Computed values

compound & space group & case & functional & surface formation energy [J/m^2] \\
\hline
K2BaMnV2O8 & P-3m1 & (10-11) surface & r2SCAN meta-GGA & 0.66 \\
KReO$_{4}$ (potassium perrhenate) & I4$_{1}$/a & (001) facet & r2SCAN meta-GGA & 0.21 \\